DFT results

wurtzite GaN [P63mc, hexagonal], As_N-Mg_Ga complex, charge 0, spin 1/2, about C3v symmetry, nucleus: Ga with 4 N at 1.94 to 1.95 Å, 4.64 Å from the atom with the most spin, mean of 6 alike
functional: DD-PBE0 on HSE06 geometries
remark: the isotropic part lacks core polarization
isotropic hyperfine parameter a(⁶⁹Ga): -4.20 MHz
⁶⁹Ga anisotropic hyperfine parameter b (A∥ = a + 2b): 0.86 MHz

monoclinic Ga2O3, In_Ga-V_O complex, charge +1, spin 1/2, on the Ga site with 4 O at a mean 1.84 Å and the O site with 3 Ga at a mean 1.91 Å, about Cs symmetry, nucleus: Ga with 6 O at 1.92 to 2.08 Å, 3.53 Å from the atom with the most spin, mean of 2 alike
functional: DD-PBE0 on HSE06 geometries
remark: this charge is never the stable one; the isotropic part lacks core polarization
isotropic hyperfine parameter a(⁶⁹Ga): 23.3 MHz
⁶⁹Ga anisotropic hyperfine parameter b (A∥ = a + 2b): 1.09 MHz

ZB GaAs, Sn_Ga-V_As complex, charge +1, spin 1/2, about Cs symmetry, nucleus: Ga with 3 As at 2.48 to 2.50 Å, with the most spin
functional: HSE06
remark: this charge is never the stable one; the isotropic part lacks core polarization
isotropic hyperfine parameter a(⁶⁹Ga): 2019 MHz
⁶⁹Ga anisotropic hyperfine parameter b (A∥ = a + 2b): 66.1 MHz